Simulation summary

- PdCuTe2Se2 in P2/m, superlattice with a 3 + 3 repeat: DFT (r2SCAN) average distance between Te and its 3 nearest neighbours 2.704 Å, average distance between Se and its 3 nearest neighbours 2.538 Å
- HfTaTe2Se2 in Cm: r²SCAN+rVV10 average distance between Te and its 3 nearest neighbours 2.835 Å
- ZrSnS2Te2 in Cc: DFT (PBEsol) average distance between Te and its 3 nearest neighbours 2.968 Å